{"compound": "FeH4MnO4", "space_group": "P2/m, monoclinic", "system": "Cu atom occupying a Mn lattice site, 1 out of 4", "method": "rVV10", "remark": "not the ground state", "net spin magnetisation per cell [μB]": 32, "largest single-site spin moment (m_max) [μB]": 4.177}
{"compound": "Mg4ZnO5", "space_group": "R-3m", "system": "neutral Mg vacancy (site 2 of 2), 40-atom cell", "method": "PBE", "remark": "doubtful", "net spin magnetisation per cell [μB]": 1.996}
{"compound": "yttrium oxyiodide", "system": "N atom occupying an O lattice site in a sheet, 1 out of 8", "method": "PBEsol", "remark": "doubtful", "net spin magnetisation per cell [μB]": 0.332, "largest single-site spin moment (m_max) [μB]": 0.049}
{"compound": "CCsNS", "space_group": "Pnma, orthorhombic", "system": "Ga atom occupying a C lattice site, 1 out of 8", "method": "r2SCAN+D3(BJ)", "net spin magnetisation per cell [μB]": 1, "largest single-site spin moment (m_max) [μB]": 0.579}
{"compound": "tantalum pentoxide", "space_group": "Pbam, orthorhombic", "system": "neutral Ta self-interstitial, calculated in a cell of 28 atoms", "method": "PBEsol", "net spin magnetisation per cell [μB]": 0.999}
{"compound": "low cristobalite (silica)", "system": "Sb atom occupying a Si lattice site, doped with 12.5% antimony", "method": "PBE+D3", "net spin magnetisation per cell [μB]": 1, "largest single-site spin moment (m_max) [μB]": 0.180}
{"compound": "Al3Ga2InN6", "space_group": "P3m1, trigonal", "system": "Mg atom occupying an Al lattice site (site 1 of 3), doped with 11.1% magnesium", "method": "B3LYP", "remark": "doubtful", "net spin magnetisation per cell [μB]": 0.500, "largest single-site spin moment (m_max) [μB]": 0.114}
{"compound": "Mg3O5Zn2", "space_group": "R-3m, rhombohedral", "system": "neutral Zn monovacancy, calculated in a cell of 40 atoms", "method": "r2SCAN", "net spin magnetisation per cell [μB]": 2, "largest single-site spin moment (m_max) [μB]": 0.207}